Simulation summary

Task: estimate the r2SCAN result for the W-N pair (W on Mo's site and interstitial N) in Mo in Im-3m (108-site supercell, 2.17 Å apart, sharing 4 host neighbours, N beside 5 Mo).
Answer: nearest N–Mo separation 1.94 Å